Simulation summary

[transition-state theory on r²SCAN+rVV10 (no better than guessing on published processes)] bare TiN(100) versus amorphous HfO2 with 6.7 OH per nm², initial uptake of tetrakis(dimethylamido)hafnium after the inhibitor butanethiol (100 Pa; a layer with a one-molecule gap in each cell wherever it stays), precursor at 10 Pa (remark: this method missed its lab check on sticking probabilities; first steps on ideal surfaces, not a film's selectivity; one patch of a glass that a learned potential made; the limits are for a further step that takes 1 s or no time; this approach missed its lab check on selectivity; uptake on HfO2 is rough; uptake on TiN(100) may be too low): lower limit of log10 of the uptake rate on TiN(100) over that on HfO2 (150 °C) = -43.7, lower limit of log10 of the uptake rate on TiN(100) over that on HfO2 (250 °C) = -37.3, upper limit of log10 of the uptake rate on TiN(100) over that on HfO2 (150 °C) = -41.8, upper limit of log10 of the uptake rate on TiN(100) over that on HfO2 (250 °C) = -35.8